Within r2SCAN+rVV10, Rb2IBr in R-3m, No. 166 is found to have a me* (∥ ab) of 0.37 m0 and an electron effective mass along c of 0.36 m0.

NaCdSbTe3 in P21/m was studied in r2SCAN+rVV10, where its ΔEf equals -0.48 eV per atom.

ZnIn in P63/mmc was studied in r2SCAN, where its ε2^inter(3 eV) equals 6.1 and its ε2^inter(5 eV) equals 1.9.

Within r2SCAN, Mg4Ca3Si4 in Immm, No. 71 is found to have a B0 of 55 GPa.

Within r2SCAN, Ag2P3 in C2/m is found to have a 4d-projected electron count per Ag site in the occupied bands of 9.8, a normalized first moment of the occupied Ag 4d projected density of states about the VBM of -4.45 eV, a 3p-projected electron count per P site in the occupied bands of 3.6 and a normalized first moment of the occupied P 3p projected density of states about the VBM of -4.26 eV.

ZnCaAsCl in R-3m, No. 166 was studied in r2SCAN+rVV10, where its average Bader charge of Ca equals 1.52 e, its average Bader charge of Zn equals 0.57 e, its average Bader charge of As equals -1.28 e and its average Bader charge of Cl equals -0.81 e.

GaPb2LiBr6 in R3, No. 146 was studied in HSE06, where its calculated bandgap equals 3.12 eV.

Within r2SCAN+U, Mn3YbBa4O12 in R-3m, No. 166 is found to have a closest Mn–O contact distance of 1.85 Å, a closest Yb–O contact distance of 2.15 Å and a closest Ba–O contact distance of 2.83 Å.

Within r2SCAN, Pd4Sb in I4/m, No. 87 is found to have a 4d-projected electron count per Pd site in the occupied bands of 9.4, a centroid of the occupied Pd 4d PDOS (EF = 0) of -2.78 eV, a 5s-projected electron count per Sb site in the occupied bands of 1.5, a centroid of the occupied Sb 5s PDOS (EF = 0) of -10.40 eV, a 5p-projected electron count per Sb site in the occupied bands of 3.2 and a centroid of the occupied Sb 5p PDOS (EF = 0) of -4.70 eV.

Within r2SCAN, NbTi2P in Cmcm, No. 63 is found to have a reflectance at 450 nm of 51 %, a reflectance at 550 nm of 53 %, a reflectance at 633 nm of 53 % and a reflectance at 650 nm of 54 %.

Within r2SCAN, Ti4GeAs7 in Pm, No. 6 is found to have a density of electronic states at εF of 0.25 per eV per atom.

Co(H2PO2)Cl·H2O in Pbca, No. 61 was studied in r2SCAN+U+rVV10 shifted to the HSE06 gap, where its refractive index in the long-wavelength limit equals 1.68, its clamped-ion dielectric permittivity ε(∞) equals 2.84, its refractive index at a wavelength of 589 nm equals 1.70, its birefringence Δn at long wavelengths equals 0.053, its birefringence value (Δn) at λ = 589 nm equals 0.056 and its Abbe number Vd equals 49.

Within HSE06, C10H6Cl3NO2S in P-1, No. 2 is found to have a calculated lowest direct bandgap of 2.13 eV and a calculated SOC-corrected band gap of 2.10 eV.

Within r2SCAN shifted to the HSE06 gap + spin-orbit coupling, IrAt3 in C2/m, No. 12 is found to have a refractive index at 35° from [001] at a wavelength of 589 nm of 2.97, a refractive index n along [010] at λ = 589 nm of 3.15 and an index of refraction at 18° to the a-axis for a wavelength of 589 nm of 3.32.

Sn2PtSc2 in C2/m, No. 12 was studied in r2SCAN, where its ε2^inter(3 eV) equals 14 and its ε2^inter(5 eV) equals 9.5.

Within r2SCAN+U, FeZnMg6O8 in Cmmm, No. 65 is found to have an electron effective mass m* of 0.35 m0.